{"compound": "W (110), bare", "system": "Mo(CO)6 adsorbed on a full inhibitor layer of butyltrihydroxysilane (bound by Si(nBu)(OH)3 → SiC4H11O3* + ½ H2; 5.4 per nm²), less one molecule per cell,, surface cell area 1.48 nm²", "method": "rev-vdW-DF2//r2SCAN+rVV10", "remark": "not checked against measurements; the reference layer relaxed to a lower form", "ΔE_ads for the molecularly adsorbed state (negative = stable) [eV]": -0.48}
{"compound": "hydroxylated monoclinic ZrO2(-111) surface (4.5 bridging OH/nm²)", "system": "surface Zr atom (bonded to 6 O, and to N of the adsorbate; 1.5 Å below the adsorbate-free surface's top heavy atom) beside intact adsorbed pyridine, adsorbed at an areal density of 0.75/nm²", "method": "r2SCAN ΔSCF on r2SCAN+rVV10 geometries", "remark": "its lab check passed, but had no case like this; less sure for a transition metal in a compound", "binding energy offset of the zirconium 3d5/2 photoemission peak from the substrate's own peak [eV]": -0.21, "initial-state contribution to the substrate-referenced zirconium 3d5/2 binding-energy shift [eV]": -0.29, "final-state relaxation term in BE(Zr 3d5/2) − BE(substrate Zr 3d5/2) [eV]": 0.08}
{"compound": "WO2(OH)–OWO2OH + H2O (aqueous W–O cleavage, WO3 cluster model)", "system": "hydrolysis in pure water, 3 additional explicit water molecules", "method": "r2SCAN-D4/SMD//B3LYP-D4", "remark": "this method missed its lab check; the metal has fewer neighbors than in many solids, so may react far more easily than its film; the metal may hold too few waters; ωB97M-V's barriers on metals are below measured ones; forms with a further bridge, which can be much lower, were left out", "Gibbs energy of activation at 25 °C taken as the largest increase from the reactants or any preceding minimum [kJ/mol]": 37.8, "log10(k_Eyring/s⁻¹) per bond at 25 °C in pure water": 6.2}
{"compound": "α-Al2O3", "space_group": "R-3c", "system": "Sb on Al's site, charge -2, Sb relaxed off the site, no free-carrier scattering, 1e20 defects/cm³", "method": "PBEsol (partly with r2SCAN force constants) + T-matrix and Boltzmann transport", "remark": "the same calculation in r2SCAN missed its lab check on dopants that give free carriers; the change in the bonds probably reaches beyond the atoms calculated", "average phonon-defect scattering rate at 2 THz due to the mass difference only [ns⁻¹]": 1.4, "average phonon-defect scattering rate at 3 THz due to the mass difference only [ns⁻¹]": 13, "average phonon-defect scattering rate at 4 THz due to the mass difference only [ns⁻¹]": 140, "average phonon-defect scattering rate at 6 THz due to the mass difference only [ns⁻¹]": 120, "average phonon-defect scattering rate at 8 THz due to the mass difference only [ns⁻¹]": 72, "average phonon-defect scattering rate at 12 THz due to the mass difference only [ns⁻¹]": 39}
{"compound": "3C-carborundum", "system": "boron-for-carbon substitution next to a carbon monovacancy, charge-state-specific ground-state geometry", "method": "hybrid DFT (HSE06)", "remark": "not checked against measurements", "formation enthalpy change ΔHf of the defect (q = +1, EF = E_VBM) at -1.5% hydrostatic volumetric strain [meV]": 82, "formation enthalpy change ΔHf of the defect (q = +1, EF = E_VBM) at +1.5% hydrostatic volumetric strain [meV]": -91, "E_f(ε) − E_f(0) for charge state q = +1 with EF at the VBM, biaxial strain ε = -2% in the (001) plane, most favorable orientation [meV]": 116, "E_f(ε) − E_f(0) for charge state q = +1 with EF at the VBM, biaxial strain ε = +2% in the (001) plane, most favorable orientation [meV]": -82, "ΔE_form (-1% strain, uniaxial stress ∥ [110], q = +1, EF at VBM, most stable orientation) [meV]": 73, "ΔE_form (+1% strain, uniaxial stress ∥ [110], q = +1, EF at VBM, most stable orientation) [meV]": -24}
{"compound": "HfCo2Si2", "space_group": "I4/mmm, No. 139", "method": "DFT (r2SCAN)", "remark": "not checked against measurements", "areal ballistic conductance for transport normal to the (001) plane [×10¹⁵ S/m²]": 0.748, "areal ballistic conductance for transport normal to the (100) plane [×10¹⁵ S/m²]": 0.500, "areal ballistic conductance for transport normal to the (110) plane [×10¹⁵ S/m²]": 0.479, "areal ballistic conductance for transport normal to the (101) plane [×10¹⁵ S/m²]": 0.534, "areal ballistic conductance for transport normal to the (111) plane [×10¹⁵ S/m²]": 0.508, "⟨G/A⟩ in the ballistic limit, averaged over all plane normals [×10¹⁵ S/m²]": 0.588}
{"compound": "YPd", "space_group": "Cmcm, No. 63", "system": "at the r2SCAN equilibrium geometry, lattice constants ordered a < c < b", "method": "r2SCAN+SOC", "⟨vF⟩ [×10⁵ m/s]": 5.74}
{"compound": "hydrogenated amorphous Si network (H12Si108) in which 10% of the atoms are H", "system": "one H2O molecule, site of lowest insertion energy in one supercell, nearest atom of the unperturbed glass 2.66 Å from its center, tightest contact H–H 1.77 Å", "method": "rev-vdW-DF2 on r2SCAN+rVV10 geometries", "remark": "not checked against measurements; a learned potential made the glass; bonds of the glass change; for the intact gas, which may also react with the glass", "solution energy (relative to the free gas, negative if bound) [eV]": -0.57}